Computed values

interstitial H at the Σ5 (310)[001] symmetric tilt grain boundary in CsCl-type IrAl, one solute atom per 0.85 nm² by r²SCAN (remark: not checked against measurements) -> Rice-Wang change in the work of separation per solute atom (negative if embrittling) (solute at its most stable site on either fracture surface) -0.93 eV, change in the work of separation per area (solute at its most stable site on either fracture surface) -0.18 J/m², free-surface segregation energy from an interstitial site in bulk IrAl (negative if bound) (solute at its most stable site on either fracture surface) -2.55 eV